With DFT (r2SCAN), we obtain for Cs2CdAsH (space group P21/m) a cell parameter a of 7.808 Å, a length of lattice vector b of 4.521 Å, a c-axis length of 10.49 Å, a D_calc of 4.322 g/cm³, an average nearest-neighbor distance of 2.568 Å and a β angle of the conventional unit cell of 109.6 °. With hybrid DFT (HSE06), we obtain for the point defect V_Sc⁰ in ScTiCu₄Al₂ (space group P4/mmm) (32-atom supercell, referenced to the pure elements) (remark: doubtful: it includes the strain energy of another functional's geometry) an E_form of 2.55 eV.